Computed values

At the DFT-PBEsol level, Sb₂FeNiS₂ in No. 6 (remark: doubtful) shows a mean density of states in a window of roughly ±0.2 eV centred on E_F of 0.672 states/eV per atom.

According to DFT-PBE, W₂NbCN₂ in No. 6 (fixed Ta₂NbCN₂ cell) has a mean density of states in a window of roughly ±0.2 eV centred on E_F of 0.371 states/eV per atom.